{"formula": "α-quartz SiO2(10-10) with 7.6 vicinal silanols per nm²", "case": "gain peak (mostly the antisymmetric C-H stretch of CH3 bonded to Si) in the infrared difference spectrum (after less before, reacting groups only, field normal to the surface, 20 cm-1 line width) of the step O-H* + SiMe3(NMe2) → O-SiMe3* + HNMe2, 1.3 nm² cell", "xc": "r2SCAN+rVV10", "remark": "such values missed their lab check in r2SCAN+rVV10; the product may have lower forms", "harmonic vibrational frequency [1/cm]": 3100}
{"formula": "Ge(100)-(2×1)-H phase with all dimers doubly occupied as H–Ge–Ge–H", "case": "band of the N-C stretch of CH2 bonded to C and N (mixed with the N-C stretch of CH3 bonded to N; the higher in wavenumber of 2 such; one mode per cell) at the reacting site after the step Ge-H* + Hf(NEtMe)4 → Ge-NEtMe* + HfH(NEtMe)3, lateral cell size 1.3 nm²", "xc": "DFT (PBEsol)", "remark": "not checked against measurements; the product may have lower forms", "integrated IR absorption intensity per cell, polarised along the surface normal [km/mol]": 0.6}
{"formula": "alpha-alumina", "sg": "R-3c", "case": "Cu_{i}–N_{O} pair, charge +1, spin 1/2, about C1 symmetry, nucleus: Al with 5 O at 1.87 to 1.98 Å and 1 N at 1.99 Å, 3.6 Å from the atom with the most spin", "xc": "r2SCAN on HSE06 geometries", "²⁷Al quadrupolar coupling constant [MHz]": -4.41, "Voronoi atomic spin population ρ [electrons]": 0.009}
{"formula": "the reaction (CH3)2NNH2* → N(CH3)2* + NH2* on Ru(0001) precovered with 1.9 (Cp) per nm²", "case": "1.59 nm² cell", "xc": "r2SCAN+rVV10//rev-vdW-DF2", "remark": "the same calculation in rev-vdW-DF2 missed its lab check on clean surfaces' barriers", "intrinsic activation energy of the surface step, from the adsorbed reactant [eV]": 0.49}
{"formula": "decomposition of chemisorbed or physisorbed SiHCl to surface-bound SiH and Cl on Co/Si-terminated CoSi2(110)", "xc": "harmonic transition-state theory on r2SCAN+rVV10//rev-vdW-DF2", "remark": "the same calculation in rev-vdW-DF2 missed its lab check on barriers", "log10(k_f/s⁻¹) at 200 °C": 9.8, "log10(k_f/s⁻¹) at 300 °C": 10.3, "log10(k_f/s⁻¹) at 400 °C": 10.6, "common logarithm of the rate constant of the back reaction in s⁻¹ per site, at 300 °C and unit coverages": 5.1}
{"formula": "Ta5N6", "sg": "P6_3/mcm", "case": "F interstitial migration", "xc": "r2SCAN+rVV10 on rescaled r2SCAN geometries", "remark": "not checked against measurements; the real crystal is probably full of vacancies, unlike this ideal one", "activation energy for migration along [001] neglecting zero-point energy [eV]": 2.51, "activation energy for migration parallel to [001] including r2SCAN zero-point energy [eV]": 2.54}
{"formula": "H_i near the a-HfO2/a-Al2O3 interface", "case": "amorphous Al2O3 layer, 1.1 Å away from interface 1, bonded to 1 oxygen when the charge is +1, and to 1 aluminum and 1 hafnium when it is -1", "xc": "HISS", "remark": "one site in one model; a metastable level in HSE06; its depth differs with its charge; the same calculation in HSE06 missed its lab check", "thermodynamic charge-state transition energy (+1/0) measured from the valence band top of amorphous HfO2 [eV]": 6.20}
{"formula": "wurtzite aluminum nitride", "case": "Pt_{Al} center, N↑ − N↓ equivalent to 1 μB at q = +2 and 2 μB at q = +1", "xc": "HSE06 hybrid DFT", "E(+2/+1) - E_VBM [eV]": 0.67, "E_CBM - E(+2/+1) [eV]": 4.93}
{"formula": "single Ti adatom at a close-packed step on the Au(100) surface", "xc": "r2SCAN+rVV10", "remark": "this method missed its lab check on barriers; the adatom is metastable, as it's lower once it enters or rearranges the surface; a lower route may have been missed", "step-edge diffusion barrier (hopping along the step's foot) [eV]": 0.515}
{"formula": "[In(C5H7O2)2(H2O)2]+ in water", "case": "octahedral, singlet, ligand bound by 4 carbonyl O; ligand, in any protonation state: acetylacetonate", "xc": "B3LYP-D4/C-PCM with no outer waters", "oxygen–hydrogen bond length for the most positive hydrogen [angstrom]": 0.973, "E_ZPE [kJ mol⁻¹]": 714.4, "CN of In": 6}
{"formula": "polar orthorhombic (Pca21) Hf0.5Zr0.5O2 with Ba on 6.25% of the cation sites and Nb on 12.5% of the cation sites", "case": "stress-free, one quasi-random Hf13Zr13Nb4Ba2O64 cell", "xc": "r2SCAN meta-GGA", "remark": "not checked against measurements", "a-axis lattice constant [angstrom]": 5.311, "b [angstrom]": 5.093, "c-axis length [angstrom]": 5.106}
{"formula": "Zn at the Ir(111)/TiN(111) coincidence interface with N-terminated TiN", "case": "most stable interstitial site, one solute atom per 1.02 nm², matched at 16:13 surface cells, rotated by 13.9°, TiN strained by 0.8% and 0.8%", "xc": "r2SCAN meta-GGA", "remark": "not checked against measurements; an idealized interface, with no sites tried inside the TiN", "solute segregation energy, referenced to a substitutional site in bulk Ir (negative values favour segregation) [eV]": -0.84}
{"formula": "MoSi2", "sg": "I4/mmm", "case": "Pd migration by the vacancy mechanism, on Si's site, paired with a vacancy of Si", "xc": "r2SCAN meta-GGA", "remark": "not checked against measurements; an upper bound; activation energies built on it missed their lab check", "migration barrier within the (001) plane [eV]": 1.08, "upper limit on the migration energy for diffusion in all three dimensions [eV]": 2.61, "E_saddle,max (solute hops) − E_min (solute–vacancy pair) [eV]": 0.34}
{"formula": "Ga substituting for As near the pseudomorphic In0.5Ga0.5As/InP(001) interface", "case": "at a depth of 9.6 Å in the In0.5Ga0.5As from interface 2, with 2 Ga + 2 In as nearest neighbors", "xc": "r2SCAN meta-GGA", "remark": "one site in one model; one charge is only metastable; the same calculation in HSE06 missed its lab check", "0/-1 trap level above the In0.5Ga0.5As valence band edge [eV]": 0.24, "-1/-2 trap level above the In0.5Ga0.5As valence band edge [eV]": 0.57}
{"formula": "bare Cu(111)", "case": "band of the bend of CH bonded to two C and Cu (the 5th highest in wavenumber of 8 such; one mode per cell) at the reacting site after the step RuCp2 → Ru(C5H5)* + C5H5*, 0.9 nm² cell", "xc": "r2SCAN+rVV10", "remark": "not checked against measurements; the product may have lower forms", "integrated IR absorption intensity per cell, polarised along the surface normal [km/mol]": 0.0}
{"formula": "a-In-Zn-O (cation ratio In:Zn = 1:2)", "case": "O atom (bonded to 1 In and 3 Zn; 3.15 Å from the defect) at an O vacancy (charge 0; the missing O was bonded to 2 In and 1 Zn; nearest metals Zn at 1.6 Å, In at 1.7 Å, In at 1.8 Å, In at 3.3 Å and Zn at 3.6 Å)", "xc": "r2SCAN meta-GGA", "remark": "not checked against measurements; a learned potential made the glass; with the core hole its sign may differ", "initial-state O 1s binding energy relative to the average for oxygen in the defect-free film [eV]": 0.23, "initial-state O 1s core-level binding energy shift relative to the same atom in the defect-free structure [eV]": -0.05}